{"formula": "orthorhombic Y₇Pd₂Se₂", "sg": "Imm2, No. 44", "case": "(010) surface plane, t_film = 22.7 Å", "xc": "DFT-PBEsol", "density of states within about 0.2 eV of the Fermi level [states/eV per atom]": 1.014}
{"formula": "CuO₂Br", "case": "slab model of the (112̄0) surface, approximately 9 Å thick, indexed in the ordered unit cell, with Co on the outermost Cu sites", "xc": "hybrid DFT (HSE06)", "theoretical band gap [eV]": 0.00}
{"formula": "monoclinic InSbSTe₂", "sg": "Pm, No. 6", "case": "free-standing 2D crystal, 2-layer stack", "xc": "HSE06+D3", "cleavage energy [J/m²]": 0.21}
{"formula": "monoclinic La₅YSb₆", "sg": "C2/m, No. 12", "xc": "DFT (r2SCAN)", "volume [Å³ per atom]": 34.4}
{"formula": "rhombohedral BSe", "sg": "R3m, No. 160", "case": "free-standing 2D crystal, 4-layer stack", "xc": "HSE06+D3", "cleavage energy [J/m²]": 0.23}
{"formula": "trigonal ZrSn₃S₈", "sg": "P3̄m1, No. 164", "case": "P substituting for S (site 4 of 4), 1 in every 24 substituted", "xc": "HSE06+D3(BJ)", "theoretical widest gap near the Fermi level [eV]": 0.979, "theoretical gap between filled and empty levels [eV]": 0.979, "net spin moment of the cell [μB]": 1, "largest spin moment on one atom [μB]": 0.306}
{"formula": "orthorhombic NaCuZrTe₃", "sg": "Pnma, No. 62", "case": "(001) surface plane, t_film = 5.4 Å", "xc": "PET-MAD-S 1.6 (machine-learned potential)", "surface energy [J/m²]": 0.23}
{"formula": "tetragonal BaSc₂Pt₂", "sg": "I4/mmm, No. 139", "case": "Ti substituting for Sc, 1 in every 10 substituted", "xc": "DFT (r2SCAN)", "substitution energy [eV]": 0.84}